First-principles data

- Cd<sub>2</sub>MgS<sub>3</sub> in Imm2, orthorhombic: DFT (PBE) (remark: doubtful: it includes the strain energy of another functional's geometry) formation energy per atom -0.90 eV atom⁻¹
- AsGeSe in Pnna, orthorhombic, two-dimensional structure, 1-layer: PET-OMAD-S+D3(BJ) (machine-learned potential) formation energy per atom 0.03 eV atom⁻¹